Calculated properties

## TaSi2 in P6222, interstitial C, most stable site, C next to 2 Si and 1 Ta
r²SCAN results
shortest C-Si distance: 1.76 Å
shortest C-Ta distance: 2.00 Å
distance of C from the nearest ideal Si site: 1.47 Å

## NiSi in Pnma, Al-C pair (Al on Si's site and C off-centre on a vacant Ni site), MnP type structure, 96-site supercell, 2.17 Å apart, on lattice sites 2.36 Å apart, sharing 2 host neighbours, C beside 3 Si and 1 Ni
r²SCAN results
shortest C-Si distance: 1.88 Å
displacement of C off the lattice site: 0.94 Å